DFT results

HSE06 predicts that Ni2PdSn in Cmcm, no. 63 (using the Ni2AuSn cell parameters) has a calculated VBM–CBM gap of 0.0 eV.